DFT results

With ωB97X-D3(BJ), we obtain for gaseous GeF4(SMe2) (name: (dimethyl sulfide)tetrafluorogermanium) a largest F–Ge–S bond angle of 176 degrees.